First-principles data

| formula | symmetry | case | functional | remark | calculated band gap [eV] | lab value |
|---|---|---|---|---|---|---|
| Tl2SeBr6 | Fm-3m | on the lattice of K2SeBr6 | HSE06@PBE | - | 2.4 | - |
| Al3BN4 | Pm | at 6 GPa | BLYP | - | 4.7 | - |
| Hf3VN4 | Pm-3m | with the lattice vectors of Hf3TiN4 | PBE | - | 0.0 | - |
| ε-Bi2O3 | Pccn | +1% equibiaxial strain in (100) | HSE06@PBE | - | 3.4 | unstrained Bi2O3 (α): band gap = 2.85 eV (indirect) |
| PbTe | Cmcm | - | HSEsol | - | 1.0 | PbTe (phase not stated): band gap = 0.3 eV (thermal gap from high-temperature conductivity, approximate, intrinsic conductivity slope) |
| HgZnS2 | Cm | uniaxial [010] strain of +1.5% | LDA | - | 0.6 | - |
| NaAgClBr | R3m | +0.75% equibiaxial strain in (0001) | MS2 | - | 2.7 | - |
| Sb2O5 | P2_1/c | at a pressure of 5 GPa | r2SCAN | doubtful | 1.2 | Sb2O5 (phase not stated): band gap = 3.0 eV (anodic passive film on the metal) |